DFT results

amorphous ZrO2 on an amorphous SiO2 substrate, O atom (bonded to 1 H at 0.96 Å and 3 Zr at 2.24 to 2.50 Å; bonded to the added H; 1.8 Å into the amorphous ZrO2 from the interface) at interstitial H (charge +1; 0.9 Å into the amorphous ZrO2 from the interface) in a stack by r²SCAN ΔSCF on HSE06 geometries (remark: atoms' shifts narrowly missed their lab check; one small model of the interface; includes a wider rearrangement of the stack) → ΔBE(O 1s) vs. the interior mean of defect-free amorphous ZrO2 2.08 eV
monoclinic hafnia, Cd(Hf), charge 0, atom: O with 1 O at 1.49 Å and 3 Hf at 2.21 to 2.27 Å, 4.5 Å from the defect by r²SCAN ΔSCF (remark: such values missed their lab check; less sure, as charge may have moved towards the hole) → O 1s binding energy shift with respect to the corresponding site in the pristine bulk 2.99 eV, O 1s binding energy minus its site-averaged value in the defect-free lattice 2.74 eV, final-state contribution to the O 1s core-level shift relative to the same site in the perfect crystal -0.04 eV
atomistic model 2 of GeO2 on the (001) surface of germanium, O atom (bonded to 2 Ge at 1.75 Å with an angle of 123°; 3.7 Å from the defect's centre; 1.8 Å into the amorphous GeO2 from the interface) at a Ge dangling bond (backed by three Ge) (charge 0; spin moment 1 μB; at the interface) in a stack by HSE06 ΔSCF (remark: atoms' shifts narrowly missed their lab check; one small model of the interface; the mean of any spin-split line) → ΔBE(O 1s) vs. the interior mean of defect-free amorphous GeO2 -0.67 eV
non-crystalline In–Ga–Zn oxide with [In]:[Ga]:[Zn] = 1:3:6, O atom (of those within 4 Å) whose 1s level changes most at interstitial H (charge -1) by r²SCAN ΔSCF (remark: not checked against measurements; a learned potential made the glass; without the cell's charged background, about 0.2 eV higher per unit of positive charge; some sites include a lasting rearrangement of the glass; most sites probably have a lower form) → mean O 1s binding energy of 32 sites minus that of all O atoms in the defect-free film -0.25 eV, O 1s core-level binding energy shift relative to the O average in the defect-free film (minimum over 32 sites) -0.94 eV, highest of 32 site-resolved oxygen 1s binding-energy shifts, with the oxygen mean in the defect-free film taken as zero 0.77 eV, ΔBE(O 1s) vs. the defect-free film's O mean, avg. of the 5 sites bonded to 2 Ga + 1 Zn -0.08 eV, ΔBE(O 1s) vs. the defect-free film's O mean, avg. of the 9 sites bonded to 1 Ga + 2 Zn -0.46 eV, ΔBE(O 1s) vs. the defect-free film's O mean, avg. of the 7 sites bonded to 1 Ga + 3 Zn 0.02 eV
monoclinic HfO2(001) on amorphous SiO2, O atom (bonded to 1 H at 0.98 Å, 1 Si at 1.67 Å and 1 Hf at 2.39 Å; bonded to the added H; 0.8 Å into the amorphous SiO2 from the interface) at interstitial H (charge +1; 1.7 Å into the amorphous SiO2 from the interface) in a stack by PBEsol ΔSCF on HSE06 geometries (remark: atoms' shifts narrowly missed their lab check; one small model of the interface) → O 1s core-level shift relative to the same atom in the defect-free structure 2.96 eV, O 1s core-level shift in the initial-state approximation, with respect to the same atom in the absence of the defect 2.29 eV, final-state relaxation contribution to the O 1s BE shift vs. the same atom with no defect 0.67 eV
amorphous In-Zn oxide (In:Zn = 5:1), O atom (neighbours Zn at 2.00 Å (which has 5 O), In at 2.09 Å (6 O), In at 2.12 Å (6 O); 2.66 Å from the defect) at an O vacancy (charge +2; the missing O was bonded to 4 In; nearest metals In at 2.0 Å, In at 2.5 Å, In at 2.9 Å, In at 3.0 Å and Zn at 3.2 Å) by LAK ΔSCF on r²SCAN geometries (remark: not checked against measurements; a learned potential made the glass; includes a lasting rearrangement of the glass; without the cell's charged background, about 0.2 eV higher per unit of positive charge) → O 1s core-level binding energy shift relative to the O average in the defect-free film -0.76 eV
clean Pt(111) surface, O atom (in C5MoO5; bonded to C; O-C 1.16 Å; one of 3 alike) of reacted Mo(CO)6 (split into C5MoO5 (on Pt) and CO (on Pt)), areal coverage of 0.94 per square nanometer by r²SCAN ΔSCF on r²SCAN+rVV10 geometries (remark: not checked against measurements; other products may be lower) → O 1s XPS chemical shift (work function of the adsorbate-free surface added) from O bound to C in gas-phase molybdenum hexacarbonyl -3.01 eV, initial-state part of the O 1s shift (relative to O bonded to C in gaseous hexacarbonylmolybdenum, after adding the adsorbate-free surface's work function) -0.46 eV, final-state (screening) part of the O 1s shift (relative to O bonded to C in gaseous hexacarbonylmolybdenum, after adding the adsorbate-free surface's work function) -2.55 eV
(101) surface of α-cristobalite SiO2 with a single-silanol density of 4.9 nm⁻², O atom (in a molecule with no bond to the surface; bonded to H and Si; accepting 2 H bonds from O, donating an H bond to O) of intact adsorbed SiMe3(OH), areal coverage of 0.61 per square nanometer by r²SCAN ΔSCF on r²SCAN+rVV10 geometries (remark: not checked against measurements) → core-level O 1s binding-energy shift (relative to O bonded to H and Si in gaseous SiMe3(OH)) -0.07 eV, initial-state part of the O 1s shift (relative to O bonded to H and Si in gaseous SiMe3(OH)) 1.11 eV, final-state (screening) part of the O 1s shift (relative to O bonded to H and Si in gaseous SiMe3(OH)) -1.18 eV
amorphous HfO2 on amorphous Al2O3, O atom (bonded to 3 Al at 1.77 to 1.92 Å; 4.6 Å from the defect's centre; 2.5 Å into the amorphous Al2O3 from the interface) at an O vacancy (charge +2; 0.1 Å into the amorphous Al2O3 from the interface) in a stack by HSE06 ΔSCF (remark: atoms' shifts narrowly missed their lab check; one small model of the interface; includes a wider rearrangement of the stack; atoms move off their sites; a lower structure may be missing) → ΔBE(O 1s) vs. the interior mean of defect-free amorphous Al2O3 0.72 eV
non-crystalline In–Ga–Zn oxide with [In]:[Ga]:[Zn] = 1:1:2, O atom (neighbours Ga at 1.86 Å (which has 4 O), Zn at 1.94 Å (4 O), Zn at 2.01 Å (4 O), In at 2.32 Å (6 O)), pristine, quenched model 7 by HSE06 ΔSCF on r²SCAN geometries (remark: not checked against measurements; a learned potential made the glass) → O 1s core-level binding energy shift relative to the O average in the defect-free film 0.38 eV
HfO2/SiO2 (IL)/Si(001), O atom (bonded to 1 Si at 1.60 Å and 1 Hf at 2.04 Å with an angle of 124°; 2.7 Å from the defect's centre; 0.5 Å into the amorphous SiO2 from the SiO2/HfO2 interface nearest the channel's upper face) at interstitial O (charge -2; 3.1 Å into the amorphous SiO2 from the SiO2/HfO2 interface nearest the channel's upper face) in a stack by PBEsol ΔSCF on HSE06 geometries (remark: atoms' shifts narrowly missed their lab check; one small model of the interface; includes a wider rearrangement of the stack; atoms move off their sites) → O 1s BE shift vs. the mean BE inside defect-free a-SiO2 on the channel's top surface -1.91 eV, initial-state part of the O 1s shift relative to the mean line inside the amorphous SiO2 on the channel's upper face without the defect -1.37 eV, final-state contribution to the O 1s core-level shift, referenced to the mean line in the defect-free amorphous SiO2 on the channel's upper face -0.54 eV
non-crystalline In–Ga–Zn oxide with [In]:[Ga]:[Zn] = 1:4:1, O atom (neighbours Ga at 1.91 Å (which has 5 O), Ga at 2.02 Å (4 O), In at 2.32 Å (6 O), In at 2.35 Å (6 O); 1.75 Å from the defect) at an O vacancy (charge +2; the missing O was bonded to 3 Ga; nearest metals Ga at 1.6 Å, Ga at 2.3 Å, Ga at 3.0 Å, Ga at 3.2 Å and Ga at 3.3 Å) by LAK ΔSCF on r²SCAN geometries (remark: not checked against measurements; a learned potential made the glass; includes a lasting rearrangement of the glass; without the cell's charged background, about 0.2 eV higher per unit of positive charge) → O 1s core-level binding energy shift relative to the O average in the defect-free film 0.08 eV